{"formula": "InGaAsSb", "sg": "Pmm2", "case": "-4.5% uniaxial strain along [100]", "xc": "DFT-r2SCAN", "lattice constant a [Å]": 4.116, "lattice constant b [Å]": 4.347, "lattice constant c [Å]": 12.53, "density [g/cm³]": 5.645, "mean distance to the nearest neighbour [Å]": 2.596, "shortest distance from Ga to its first shell of neighbours [Å]": 2.482}
{"formula": "Ti3Sn", "sg": "Cmcm", "xc": "DFT-r2SCAN", "density of states within about 0.4 eV of the Fermi level [states/eV per atom]": 1.028}